{"formula": "glassy Si3N4", "case": "reaction Si-N + NH3 → Si-NH2 + H-N of one molecule with one Si-N bond, breaking one 1.65 Å bond picked so that both TS and product lie low in energy, where the target Si has 4 bonds to N and the outgoing N has 3 to Si, the breaking one meeting the others at 118° and 132°", "xc": "r²SCAN+rVV10", "remark": "this method missed its lab check on reaction energies; a learned potential made the glass; the attacked bond doesn't fully break", "reaction energy (from the free gas and the empty glass, negative if favourable) [eV]": -0.29}
{"formula": "amorphous Al2O3 with 7.2 OH per nm²", "case": "reaction C4H10O3P* + H* → BuPO3H2 at a full inhibitor layer of butylphosphonic acid (bound by BuPO3H2 + OH* → PC4H10O3* + H2O; 5.4 per nm²), 1.11 nm² cell", "xc": "r²SCAN+rVV10", "remark": "this method missed its lab check on layers' densities and losses; one patch of a glass that a learned potential made; other bonds change too; the slab has a lower form", "reaction energy (to the separated products) [eV]": 1.04}
{"formula": "clean InAs (110) facet", "case": "reaction Ga (adatom) + In (top layer) → Ga (top layer) + In (adatom) (an adatom's exchange into the top layer), 1.57 nm² slab cell", "xc": "r²SCAN+rVV10", "remark": "not checked against measurements", "reaction energy [eV]": -0.35}
{"formula": "methylated amorphous SiO2 (a model of SiOCH), with 2.8 Si-CH3 and 1.4 OH per nm², carrying the product of O-H* + Ru(dmbd)(CO)3 → O-Ru(CO)3(dmbd·H)*", "case": "reaction Ru(CO)3(dmbd·H)* + H2 → RuH(CO)3* + dmbd·H2, lateral cell area: 1.45 nm²", "xc": "ωB97M-V//r²SCAN+rVV10", "remark": "not checked against measurements; one patch of a glass that a learned potential made; the slab may have a lower form", "reaction energy (from the separated reactants to the adsorbed products) [eV]": -0.01, "reaction energy (from the separated reactants to the separated products) [eV]": 0.86, "desorption energy of the gaseous product [eV]": 0.87}
{"formula": "H-covered Si(110)", "case": "reaction H* + H* → H2(g) (recombinative desorption) at two bonded surface atoms (Si-H and Si-H), 1.25 nm² slab cell", "xc": "HSE06-D3(BJ)//r²SCAN+rVV10", "remark": "not checked against measurements", "reaction energy (to the separated products) [eV]": 2.25, "reaction energy (to the adsorbed products, before desorption) [eV]": 2.16, "desorption energy of the gaseous product [eV]": 0.09}
{"formula": "pristine Ru(0001)", "case": "reaction HfCp(NMe2)3 → Hf(C5H5)(NMe2)2* + NMe2* (HfCp(NMe2)3 = (cyclopentadienyl)tris(dimethylamido)hafnium) at a full inhibitor layer of CF3COOH (bound by CF3COOH → C2O2F3* + ½ H2; 6.3 per nm²), less one molecule per cell,, lateral cell area: 1.57 nm²", "xc": "r²SCAN+rVV10", "remark": "not checked against measurements; the inhibitors move aside, over an unknown barrier", "reaction energy (from the separated reactants to the adsorbed products) [eV]": 0.71}
{"formula": "the reaction Ti(CH3CH(CH3)O)4* → Ti(CH3CH(CH3)O)3* + CH3CH(CH3)O* on Si-terminated C54-TiSi2(111)", "xc": "optB88-vdW//rev-vdW-DF2", "remark": "this method puts whole depositions too far uphill", "reaction energy (each species adsorbed separately) [eV]": -0.05}
{"formula": "the reaction C2H5* → C2H4* + H* on Co/Si-terminated CoSi(100) precovered with 15.4 Si per nm²", "case": "1.17 nm² cell", "xc": "optB88-vdW//rev-vdW-DF2", "remark": "not checked against measurements; the surface itself rearranges; the layer rearranges into a higher form than its reference, and a lower one may exist", "reaction energy (each species adsorbed separately) [eV]": -0.20}
{"formula": "decomposition of surface-bound CH3NCH2 to surface-bound CH3NCH and hydrogen adatom on Ir(111)", "xc": "RPBE//rev-vdW-DF2", "remark": "not checked against measurements", "reaction energy (each species adsorbed separately) [eV]": -0.38}
{"formula": "SiClCH3* fragmentation step giving CH3* + SiCl* on an Ni(111) slab", "xc": "optB88-vdW//rev-vdW-DF2", "remark": "not checked against measurements", "reaction energy (each species adsorbed separately) [eV]": 0.20}
{"formula": "reaction Ni(acac)* → Ni(CH3C(O)CHC(CH2)O)* + H* on Si-terminated NiSi2(111)", "case": "acac: acetylacetonate", "xc": "RPBE//rev-vdW-DF2", "remark": "this method puts whole depositions too far uphill", "reaction energy (each species adsorbed separately) [eV]": 0.00}
{"formula": "fragmentation of a C6 chain adsorbed on Al-terminated Al3Ti(110) into surface-bound CCCCC and adsorbed atomic carbon", "case": "chain-C6: a chain of bare carbon atoms", "xc": "RPBE//rev-vdW-DF2", "remark": "not checked against measurements", "reaction energy (each species adsorbed separately) [eV]": 0.45}
{"formula": "the reaction HI* → H* + I* on Mo(321)", "xc": "rev-vdW-DF2", "remark": "not checked against measurements", "reaction energy (each species adsorbed separately) [eV]": -2.47}
{"formula": "hydroxylated wurtzite ZnO(0001), with 5.6 bridging OH per nm²", "case": "etch step *Zn + *OH + HCl(g) → *Zn-Cl + H2O(g) (HCl turning OH into H2O), lateral cell area of 1.08 nm²", "xc": "ωB97M-V//r²SCAN+rVV10", "remark": "not checked against measurements; the polar slab has an unscreened field", "reaction energy (from the separated reactants to the separated products) [eV]": -1.07, "reaction energy (from the separated reactants to the separated products, at the best site found) [eV]": -1.24, "reaction energy (from the separated reactants to the adsorbed products, before desorption) [eV]": -2.08, "desorption energy of the gaseous product [eV]": 1.02}
{"formula": "decomposition of surface-bound CF2O to surface-bound CFO and fluorine adatom on Rh(111)", "xc": "RPBE//rev-vdW-DF2", "remark": "not checked against measurements", "reaction energy (each species adsorbed separately) [eV]": -0.55}
{"formula": "bare amorphous InGaZnO4", "case": "etch step *Zn + *OH + HF(g) → *Zn-F + H2O(g) (HF turning OH into H2O, with its F going to Zn; once the site has reacted with 1 HF), 1.16 nm² cell", "xc": "r²SCAN+rVV10", "remark": "not checked against measurements; one patch of a glass that a learned potential made; other bonds change too", "reaction energy (from the separated reactants to the separated products) [eV]": 0.41, "reaction energy (from the separated reactants to the adsorbed products, before desorption) [eV]": -1.40, "desorption energy of the gaseous product [eV]": 1.81}